| compound | symmetry | case | functional | remark | result |
|---|---|---|---|---|---|
| the reaction cyclo[C(CHCO)CHCHCHCH]* → cyclo[C(CH)CHCHCHCH]* + CO* on Rh(100) | - | - | harmonic transition-state theory on rev-vdW-DF2 | this method missed its lab check on barriers | log10 of the forward rate constant in s⁻¹ (200 °C) 7.9; log10 of the forward rate constant in s⁻¹ (300 °C) 9.0; log10 of the forward rate constant in s⁻¹ (400 °C) 9.7; log10 of the backward rate constant in s⁻¹ (300 °C, per site at unit coverages) 3.1 |
| 3C-SiC | - | C self-interstitial, 3C polytype, charge +2, D2d symmetry, local vibrational mode: the highest of 2, mainly a stretch of C-C | HSE06 at r²SCAN's lattice | - | harmonic wavenumber 1802 cm-1 |
| monoclinic HfO2 | P21/c | Si on Hf's site next to Sn on Hf's site, in its lowest form at each charge | r2SCAN | not checked against measurements | lowest principal value of the elastic dipole (positive if it expands the crystal) (charge 0) -8.5 eV; middle principal value of the elastic dipole (positive if it expands the crystal) (charge 0) 0.0 eV; highest principal value of the elastic dipole (positive if it expands the crystal) (charge 0) 12.8 eV |
| F-terminated bixbyite In2O3(111) (3.4 F nm⁻²) | - | ligand transfer F* + Al(CH3)3 → CH3* + AlF(CH3)2, which hands CH3 to a top In atom (originally bonded to 3 O and 3 F; already with 2 CH3 in place of as many F; already 2.7 Å from its original site), 1.78 nm² cell | r²SCAN+rVV10 | - | C-In distance at the transition state (a bond that the reaction forms) 2.18 Å; Al-F distance at the transition state (a bond that the reaction forms) 2.78 Å; Al-C distance at the transition state (a bond that the reaction breaks) 3.00 Å; F-In distance at the transition state (a bond that the reaction breaks) 2.24 Å; lower bound on the transition state's imaginary frequency 95 cm-1 |
| a Si dangling bond (backed by three Si) near the interface of HfO2 on Si(001) | - | 0.7 Å into the Si from interface 2, the lower (001) face of Si against HfO2, total charge 0, reaction: Si-H → H in one of that atom's back bonds | RPBE | one path at one site in one model; the end is hardly a minimum; the products have a lower arrangement; the same calculation in HSE06 missed its lab check | reverse barrier 0.00 eV; reaction energy (final less initial state) 1.15 eV |
| theta-Al2O3 | C2/m, #12 | F incorporated on the O sublattice adjacent to Mg incorporated on the Al sublattice, charge +1, spin 1/2, on the O site with 3 Al at a mean 1.83 Å and the Al site with 6 O at a mean 1.93 Å, about C1 symmetry | DD-PBE0 on HSE06 geometries | HSE06, which gave the structure, may spread the hole too far | net spin on all the Al atoms -0.01 electrons; net spin on all the F atoms 0.00 electrons; net spin on all the Mg atoms 0.00 electrons; net spin on all the O atoms 1.02 electrons |
| wurtzite GaN with Be on 4.17% of the cation sites and Ge on 4.17% of the cation sites | - | stress-free, one quasi-random Ga44Be2Ge2N48 cell, single domain | r²SCAN+rVV10 | not checked against measurements | elastic constant C11 366 GPa; elastic constant C12 135 GPa; elastic constant C13 97 GPa; elastic constant C33 404 GPa; elastic constant C44 98 GPa |
| bare β-Ga2O3(010) | - | surface O atom (bonded to 2 Ga, and to Al of the adsorbate; level with the adsorbate-free surface's top heavy atom) beside reacted AlCl3 (split into AlCl2 (on Ga and O) and Cl (on Ga)), coverage 0.73 per nm² | PBEsol ΔSCF on r²SCAN+rVV10 geometries | its lab check passed, but had no case like this; the surface is metastable, as it has a lower form; other products may be lower | core-level O 1s binding energy (from the vacuum level of the adsorbate-free surface, calibrated to one measured line) 537.15 eV; core-level O 1s binding-energy shift (relative to the substrate's own line) 0.73 eV |